Computed values

(100) SiTa2 surface (Pnma), thickness t = 10.1 Å / DFT-LDA / density of states within about 0.2 eV of the Fermi energy 0.705 states/eV per atom
KSrNb2O6F (Immm), neutral Nb vacancy, 44-atom cell / DFT (PBEsol) / net μ_spin per cell 1 μB / largest on-site spin moment 0.259 μB